Calculated properties

harmonic transition-state theory on r2SCAN+rVV10//rev-vdW-DF2 gives the reaction CoH(PF3)4* → CoH(PF3)3* + PF3* on Co/Si-terminated CoSi(100) precovered with 10.2 H per nm² (1.56 nm² cell) (remark: the same calculation in rev-vdW-DF2 missed its lab check on clean surfaces' barriers; only an estimate, as no saddle converged; the slab's lower magnetic state isn't used; may be too fast, as any rise to the separated fragments isn't counted) a log10 k_fwd (s⁻¹) at 200 °C of -11.1, a log10 k_fwd (s⁻¹) at 300 °C of -7.2, a log10 k_fwd (s⁻¹) at 400 °C of -4.5 and a log10 of the reactive sticking probability at 300 °C, assuming no blocking by the layer of -19.6. HISS predicts that interstitial O near the interface of HfO2/SiO2 on Si0.75Ge0.25(001) strained to Si (0.9 Å into the amorphous SiO2 from interface 1, the upper (001) face of Si0.75Ge0.25 against SiO2, bonded to 2 Si at charge 0, bonded to 2 Si at charge -2) (remark: one site in one model; one charge is only metastable; its rebonding leaves an atom further out short of a bond; the defect moves or rebonds away from this site; not converged with the cell's size; its depth differs with its charge; the same calculation in HSE06 missed its lab check) has a -1/-2 CTL relative to the Si0.75Ge0.25 VBM of -1.59 eV. optB86b-vdW on r2SCAN geometries predicts that Be migration by the vacancy mechanism in MoC [P-6m2] (on C's site, paired with a vacancy of C) (remark: not checked against measurements; activation energies built on it missed their lab check) has an Em in the (001) plane of 2.28 eV, an upper bound on the barrier to 3D long-range migration, Em of 4.25 eV and an energy of the highest solute–vacancy exchange transition state above the lowest-energy solute–vacancy pair of 0.79 eV. DD-RSH-CAM gives the Sc_{B} defect in Al7BN8 [Cm] (alloy with ordered site occupancies) (remark: this charge state isn't settled) a nearest-neighbour Sc–N distance, charge state 0 of 2.06 Å, a Δr(Sc) from the lattice site, q = 0 of 0.17 Å, a nearest-neighbour Sc–N distance, charge state -2 of 2.05 Å, a Δr(Sc) from the lattice site, q = -2 of 0.16 Å, a nearest-neighbour Sc–N distance, charge state -4 of 2.04 Å and a Δr(Sc) from the lattice site, q = -4 of 0.15 Å. DFT (r2SCAN) gives the Ru_{Zr} defect in TiZrPb2O6 [R3m] a Bader charge on Ru for defect charge state q = -2 of 1.25 e and a Bader charge on Ru for defect charge state q = -4 of 0.66 e. hybrid DFT (HSE06) predicts that Ti on Hf's site next to a vacancy of O in HfSiO4 [I41/amd] (charge -1, spin 1/2, about Cs symmetry, nucleus: Hf with 7 O at 2.09 to 2.27 Å, 3.63 Å from the atom with the most spin) (remark: hardly checked against measurements for such a metal; the isotropic part lacks core polarization) has a Hf-177 isotropic HFCC of -1.65 MHz and an axial part (A∥ − A_iso)/2 of the ¹⁷⁷Hf hyperfine tensor of -0.08 MHz. rev-vdW-DF2//r2SCAN+rVV10 gives Hf(NMe2)4 adsorbed on diamond(111), with one H on each top C atom (molecularly adsorbed at 1.14 per nm²) (remark: not checked against measurements) an Ead (negative values indicate attraction to the surface) of -0.65 eV. RPBE//rev-vdW-DF2 predicts that CCCH2CH2CH(C)O on Ir(100) (remark: the same calculation in rev-vdW-DF2 missed its lab check) has an E_form (ref. CH4(g), H2O(g), H2(g)) of 7.76 eV. HSE06 ΔSCF gives an O atom (bonded to 3 Zr at 2.05 to 2.11 Å; 3.4 Å from the defect's centre; 4.9 Å into the amorphous ZrO2 from the interface) at interstitial H (charge +1; 4.1 Å into the amorphous ZrO2 from the interface) in a stack of amorphous ZrO2 on amorphous Al2O3 (remark: atoms' shifts narrowly missed their lab check; one small model of the interface) an O 1s binding energy shift with respect to the same atom without the defect of 0.19 eV. DFT (r2SCAN) predicts that an O atom (bonded to 1 In, 2 Ga and 1 Zn; 2.65 Å from the defect) at an O vacancy (charge 0; the missing O was bonded to 2 In and 2 Ga; nearest metals Ga at 1.8 Å, In at 1.9 Å, Ga at 2.4 Å, In at 2.6 Å and Ga at 3.4 Å) in low-density a-InGaZnO4 (ρ = 5.53 g/cm³) (remark: such values missed their lab check; a learned potential made the glass) has a ¹⁷O quadrupole coupling C_Q (eQV_zz/h) of 2.89 MHz and a η (EFG) of 0.89. r2SCAN+rVV10//rev-vdW-DF2 gives SiH3 on Si-terminated NiSi2(111) with 7.8 Cl atoms per nm² preadsorbed (periodic surface cell of 1.15 square nanometres) (remark: the same calculation in rev-vdW-DF2 missed its lab check on clean surfaces; the surface itself rearranges; the layer rearranges into a higher form than its reference, and a lower one may exist) a formation energy (reference species: SiH4(g), H2(g)) of 0.77 eV and a change in adsorption energy relative to the clean surface (positive = weaker binding) of 1.52 eV. HSE06 on r2SCAN geometries gives an In atom (bonded to 6 O; 3.21 Å from the defect) at an O vacancy holding two H (charge +2; as one H on metal and a hydroxyl; the missing O was bonded to 2 In and 1 Zn; nearest metals In at 1.8 Å, Zn at 2.5 Å, Zn at 2.7 Å, In at 2.8 Å and Zn at 3.2 Å) in amorphous In-Ga-Zn oxide (In:Ga:Zn = 2:1:2) (remark: such values missed their lab check, which had only other elements; a learned potential made the glass; the structure isn't a minimum in HSE06; includes a lasting rearrangement of the glass; the sign means little, as η is near 1) an indium-115 quadrupolar coupling C_Q of -131 MHz. hybrid DFT (HSE06) gives the (La_{Hf} + Si_{Hf}) complex in o-HfO2 [Pca21] (charge 0, spin 1/2, about C1 symmetry, nucleus: Hf with 7 O at 2.05 to 2.31 Å, 2.16 Å from the atom with the most spin) (remark: a lower, rearranged state exists; the electron may be partly the host's own; the isotropic part lacks core polarization) a ¹⁷⁷Hf HFC principal value Aii (lowest in magnitude) of 0.04 MHz, a ¹⁷⁷Hf principal hyperfine coupling constant (middle by magnitude) of -5.88 MHz and a largest-magnitude principal value of the ¹⁷⁷Hf hyperfine tensor of -6.71 MHz. hybrid DFT (HSE06) gives an oxygen vacancy near the a-SiO2/β-Ga2O3(-201) interface (site 2.9 Å inside β-Ga2O3, measured from interface 1, coordinated by 4 Ga) (remark: one site in one model; not converged with the cell's size; this method missed its lab check; includes rebonding) a configuration coordinate displacement ΔQ for the 0/-2 transition of 13.7 amu^½ Å. hybrid DFT (HSE06) gives Sb on Si's site with added H near the interface of nitrided SiO2 on the polar faces of 4H-SiC (depth 3.1 Å into 4H-SiC measured from interface 1, the (0001) Si face of 4H-SiC facing nitrided SiO2) (remark: one site in one model; its depth differs with its charge; not checked against measurements) a passivation reaction energy Er w.r.t. H2 molecules, with the Fermi energy at the centre of the 4H-SiC band gap (negative values exothermic) of 0.02 eV. DFT (r2SCAN) predicts that a Zn atom (bonded to 4 O; 2.88 Å from the defect) at interstitial H (charge -1; as a hydroxyl; nearest metals Zn at 2.4 Å, Zn at 2.5 Å, Zn at 2.7 Å, Zn at 2.8 Å and In at 2.8 Å) in amorphous oxide of In and Zn in the atomic ratio 1:5 (remark: such values missed their lab check; a learned potential made the glass; it may ionize in a larger cell; metals trap two of the electrons, and in HSE06 such forms are almost never as stable as charge +1; includes a lasting rearrangement of the glass) has an electric quadrupole interaction constant C_Q(⁶⁷Zn) of 17.8 MHz and a η (EFG) of 0.61. DFT (PBEsol) predicts that the band of the O-H stretch of hydrogen-bonded OH bonded to Si (one mode per cell) at the reacting site after the step O-HfCl3* + tBuOH → O-HfCl2(OtBu)* + HCl (earlier: HfCl4 binds at O-H and loses Cl as HCl) on hydroxylated α-cristobalite SiO2(101) (single silanols, 4.9 OH/nm²) (slab model with a cell area of 1.6 nm²) (remark: not checked against measurements; the product may have lower forms) has an IIR per cell (E ⊥ surface) of 290 km/mol. PBEsol on HSE06 geometries predicts that the Os_{Si} defect in 4H-SiC [P63mc] (4H polytype, charge +2, spin 1, on the quasi-cubic site of Si, about C3v symmetry, nucleus: C with 4 Si at 1.88 to 1.89 Å, 4.8 Å from the atom with the most spin, mean of 3 alike) has an A_iso(¹³C) of 1.47 MHz, an axial component b of the carbon-13 hyperfine tensor (A∥ = a + 2b) of 0.69 MHz and a spin density integrated over the atom's Voronoi cell of 0.011 electrons. DFT (r2SCAN) predicts that a Zn atom (bonded to 5 O; to 4 O without the defect; 3.97 Å from the defect) at an O vacancy holding two H (charge 0; as two H on metals; the missing O was bonded to 4 In; nearest metals In at 2.2 Å, In at 2.3 Å, In at 2.4 Å, In at 2.8 Å and Zn at 3.0 Å) in amorphous In-Ga-Zn oxide (In:Ga:Zn = 2:1:3) (remark: not checked against measurements; a learned potential made the glass; with the core hole its sign may differ) has a ΔEB(Zn 1s, initial state) with respect to the pristine-film Zn average of -0.08 eV and an initial-state Zn 1s core-level shift (CLS) from the same atom's binding energy in the pristine structure of 0.25 eV. DFT (PBEsol) predicts that polar Pca2₁ Hf0.5Zr0.5O2 with cation-site fractions of 12.5% Sc and 6.25% W (σ = 0, single SQS configuration, Hf13Zr13Sc4W2O64) (remark: not checked against measurements) has a mean optical dielectric constant of 5.46. DFT (r2SCAN) predicts that an In atom (bonded to 7 O; 3.53 Å from the defect) at an O vacancy (charge 0; the missing O was bonded to 2 Ga; nearest metals Ga at 1.6 Å, Ga at 1.7 Å, Ga at 2.6 Å, In at 3.3 Å and In at 3.5 Å) in amorphous oxide of In and Ga in the atomic ratio 1:2 (remark: such values missed their lab check, which had only other elements; a learned potential made the glass) has an indium-115 quadrupolar coupling C_Q of -89 MHz and a η (EFG) of 0.31. B2GP-PLYP-D3(BJ)//ωB97X-D3(BJ) predicts that the gas-phase dissociative electron attachment e⁻ + Fe(chd)(CO)3 → Fe(chd)(CO)2⁻ + CO (chd: 1,3-cyclohexadiene) (remark: not checked against measurements; the double hybrid and the other functionals disagree; spin-contaminated) has a 0 K thermochemical threshold energy of 1.82 eV. ωB97M-V/SMD//B3LYP-D4 with 12 explicit outer waters gives the aqueous equilibrium [TaO(OH)4(H2O)]⁻ + C3H6O3 ⇌ [Ta(C3H4O3)(OH)4]⁻ + 2 H2O (ligand, in any protonation state: L-lactate) (remark: not checked against measurements, and ωB97M-V/SMD's mean absolute error on binding constants is 2.5 log units) a logarithm of the equilibrium constant (log_10 K) at 25 °C of 9.9 and a standard Gibbs energy of reaction (ΔrG°) at 25 °C of -56.6 kJ/mol. DFT (r2SCAN) gives an O atom (bonded to 3 In; 3.01 Å from the defect) at an O vacancy holding one H (charge -1; as H on metal; the missing O was bonded to 3 In; nearest metals In at 1.7 Å, In at 1.9 Å, In at 2.3 Å, Zn at 3.0 Å and In at 3.8 Å) in amorphous oxide of In and Zn in the atomic ratio 5:1 (remark: such values missed their lab check; a learned potential made the glass; it may ionize in a larger cell; metals trap two of the electrons, and in HSE06 such forms are almost never as stable as charge +1) a ¹⁷O quadrupole coupling C_Q (eQV_zz/h) of 4.03 MHz and a η (EFG) of 0.38.